Within r²SCAN+rVV10, PdSiSeS2 in C2/m is found to have an energy above hull of 36 meV/atom, a cohesive energy of 4.19 eV/atom and a density of 4.24 g/cm³.

Within DFT-r2SCAN, Ti2MoSn in Cmcm is found to have a plasma frequency of 2.01 eV, a rms Fermi velocity of 2.87 ×10⁵ m/s, a resistivity times mean free path of 36.7 ×10⁻¹⁶ Ω m², a lowest plasma frequency of 1.79 eV, a highest plasma frequency of 2.20 eV and a resistivity times mean free path along best axis of 31.1 ×10⁻¹⁶ Ω m².